We ran r²SCAN on an O atom (bonded to 1 Ga and 2 Zn; 2.35 Å from the defect) at an O vacancy holding two H (charge +2; as one H on metal and a hydroxyl; the missing O was bonded to 1 Ga and 2 Zn; nearest metals Ga at 1.9 Å, Zn at 2.0 Å, Zn at 2.5 Å, Ga at 3.3 Å and Zn at 3.4 Å) in amorphous In-Ga-Zn oxide (In:Ga:Zn = 1:1:2) (remark: not checked against measurements; a learned potential made the glass; without the cell's charged background, about 0.2 eV higher per unit of positive charge; with the core hole its sign may differ) and found that its initial-state O 1s binding-energy shift (relative to its element's mean in the defect-free film) is 0.49 eV and its initial-state O 1s binding-energy shift (relative to the same atom without the defect) is 0.70 eV.
We ran PBEsol on HSE06 geometries on Mn on B's site in BN [F-43m] (charge +1, spin 1/2, about D2d symmetry, nucleus: N with 3 B at 1.55 to 1.57 Å and 1 Mn at 1.75 Å, 1.75 Å from the atom with the most spin, mean of 4 alike) (remark: not a gapped ground state in this method) and found that its isotropic ¹⁴N hyperfine coupling a is -2.98 MHz, its axial ¹⁴N hyperfine coupling b (A∥ = a + 2b) is -1.08 MHz and its net spin on the atom (in its Voronoi cell) is 0.000 electrons.
When interstitial boron (Bᵢ) in HfC (hafnium carbide) [Fm3̄m] (p(B₂H₆) = p(H₂) = 1 bar, assuming no compound formation) is calculated with PBEsol on rescaled r²SCAN geometries (remark: not checked against measurements), the log10 of the solubility in B atoms per host atom (100 °C) is -30.0, the log10 of the solubility in B atoms per host atom (400 °C) is -14.2 and the log10 of the solubility in B atoms per host atom (800 °C) is -6.7.
When an O atom (bonded to H and C, and to Al of the surface; donating an H bond to F) of intact adsorbed acetic acid on AlN(0001) with 75% F coverage relative to the top-layer Al sites (θ = 1.00 nm⁻²) is calculated with r²SCAN on r²SCAN+rVV10 geometries (remark: the slab has an unscreened polarization field; a bond of the surface opens), the Bader charge of O (ground state) is -1.34 e, the Bader charge of O (with the core hole, counting its charge) is -0.82 e and the adsorbate's gain of Bader electrons with the core hole (which overstates the charge transfer) is 0.19.
When the recoil ejection of Ru from the surface of Ru(0001), with a full layer of H in fcc hollows (Ru launched straight out along the surface normal, 9×Ru-Ru + 3×Ru-H bonds, 1.04 Å under the highest atom, A = 1.01 nm², T = 0 K) is calculated with r²SCAN (remark: this method missed its lab check on differences between elements' cohesive energies), the frozen-atom removal energy (to take neutral Ru far away with every atom frozen) is 8.23 eV.
We ran r²SCAN+rVV10 with HSE06 band edges on a substitutional molybdenum impurity at the zinc site (Mo_Zn) in ZnTe (zinc telluride) (remark: spin-orbit coupling matters here, and is left out; less sure for a partly filled d or f shell; a charge may not be stable) and found that its transition level above valence band (-1/-2) is 2.29 eV and its transition level below conduction band (-1/-2) is 0.04 eV.
We ran r²SCAN on an extra V atom in amorphous TaC (relaxed from the largest voids, mean over sites) (remark: this method missed its lab check; a learned potential made the glass; an estimate, as the glass settled further at some sites; the glass settled further at some sites; single hops understate the barrier to diffusion) and found that its solution energy at the easiest hop's saddle (against bulk V) is 0.50 eV.
We ran r²SCAN on orthorhombic antipolar HfO₂ (space group No. 61, Pbca) containing lanthanum on 12.5% of its cation sites and charge-balancing oxygen vacancies on 3.12% of its O sites (on a (001) polar-phase template at 0% epitaxial strain, in its own energetically favored orientation, one Hf₂₈La₄O₆₂ quasirandom configuration) (remark: not checked against measurements) and found that its energy relative to the polar Pca21 film is 1.8 meV per formula unit.